Simulation summary

| Crystal | Symmetry | System | Method | Computed band gap [eV] |
|---|---|---|---|---|
| Ca$_{6}$N | P$\bar{3}$m1, #164 | - | r2SCAN+rVV10 | 0.0 |
| Hg$_{2}$AsCl$_{2}$ | C2/m, #12 | - | r2SCAN+rVV10 | 1.7 |
| HfSr$_{2}$O$_{4}$ | Cmce, #64 | - | r²SCAN | 4.7 |
| HfNb2V6 | P-3m1 | no spin | PBE | 0.0 |
| Os$_{3}$V$_{2}$Ta$_{3}$ | Pmm2, #25 | - | r²SCAN | 0.0 |
| Ti$_{2}$La$_{3}$N$_{6}$ | I4/mmm, #139 | - | PBE | 0.0 |
| fluorite-type In$_{2}$Pt | - | spin polarisation off | r²SCAN | 0.0 |
| CuBiSe$_{2}$ | P3m1, #156 | - | r2SCAN+rVV10 | 0.5 |